First-principles data

Crystal & Space group & Case & Method & Result \\
\hline
ordered K0.2Na0.8Cl & I4/m, tetragonal & - & the Bethe-Salpeter equation (on r2SCAN's bands) & BSE binding energy of the lowest singlet exciton 1.026 eV; energy separation from S1 to the first bright excitonic state 0.000 meV; E(first non-dark singlet) − E(S1) 0.000 meV; total oscillator strength of the lowest bright exciton 4.08 per nm³; f_osc (first bright exciton, optimal polarization) 12.2 per nm³; singlet–triplet exchange splitting of the lowest exciton 138.4 meV \\
K2VO2N & Cmce & - & the Bethe-Salpeter equation (on r2SCAN's bands) & BSE binding energy of the lowest singlet exciton 1.125 eV; energy separation from S1 to the first bright excitonic state 1 meV; E(first non-dark singlet) − E(S1) 1 meV; total oscillator strength of the lowest bright exciton 2.91 per nm³; f_osc (first bright exciton, optimal polarization) 8.7 per nm³; singlet–triplet exchange splitting of the lowest exciton 126.8 meV \\
LiB2CN & Pbcm, orthorhombic & - & the Bethe-Salpeter equation (on r2SCAN's bands) & BSE binding energy of the lowest singlet exciton 0.215 eV; energy separation from S1 to the first bright excitonic state 0.000 meV; E(first non-dark singlet) − E(S1) 0.000 meV; singlet–triplet exchange splitting of the lowest exciton 18.2 meV \\
Ba2PbCeO6 & R-3 & - & the Bethe-Salpeter equation (on r2SCAN's bands) & BSE binding energy of the lowest singlet exciton 0.729 eV; energy separation from S1 to the first bright excitonic state 436 meV; total oscillator strength of the lowest bright exciton 0.16 per nm³; f_osc (first bright exciton, optimal polarization) 0.5 per nm³; singlet–triplet exchange splitting of the lowest exciton 155.4 meV \\
titanium nitride fluoride (TiNF) & Imma, orthorhombic & - & the Bethe-Salpeter equation (on r2SCAN's bands) & BSE binding energy of the lowest singlet exciton 0.576 eV; energy separation from S1 to the first bright excitonic state 322 meV; E(first non-dark singlet) − E(S1) 322 meV; total oscillator strength of the lowest bright exciton 3.46 per nm³; f_osc (first bright exciton, optimal polarization) 10.4 per nm³; singlet–triplet exchange splitting of the lowest exciton 50.0 meV \\
ordered Ba0.5Sr0.5Hf0.5Zr0.5O3 & P4mm, tetragonal & - & the Bethe-Salpeter equation (on r2SCAN's bands) & BSE binding energy of the lowest singlet exciton 0.402 eV; energy separation from S1 to the first bright excitonic state 0.000 meV; total oscillator strength of the lowest bright exciton 0.43 per nm³; f_osc (first bright exciton, optimal polarization) 0.6 per nm³; singlet–triplet exchange splitting of the lowest exciton 41.2 meV \\
NbAs7O13 & R3m, rhombohedral & gap: G0W0 & the Bethe-Salpeter equation (on r2SCAN's bands) & BSE binding energy of the lowest singlet exciton 1.828 eV; energy separation from S1 to the first bright excitonic state 604 meV; E(first non-dark singlet) − E(S1) 181 meV; total oscillator strength of the lowest bright exciton 0.46 per nm³; f_osc (first bright exciton, optimal polarization) 0.7 per nm³; singlet–triplet exchange splitting of the lowest exciton 351.0 meV \\
sodium yttrium sulfide (NaYS2) & R-3m, rhombohedral & - & the Bethe-Salpeter equation (on r2SCAN's bands) & BSE binding energy of the lowest singlet exciton 0.539 eV; energy spacing from the lowest singlet (S1) to the first bright excitonic state 0.000 meV; total oscillator strength of the lowest bright exciton 0.38 per nm³; f_osc (first bright exciton, optimal polarization) 0.6 per nm³; singlet–triplet exchange splitting of the lowest exciton 115.0 meV \\